| Compound | Symmetry | Theory | Calculated E_g [eV] |
|---|---|---|---|
| CuYF2Cl2 | P4mm | PBE | 0.8 |